Simulation summary

Within DFT-r2SCAN, Ba₄Nb₂O₁₂Tc (space group No. 160) is found to have a magnetization of 0.043 T.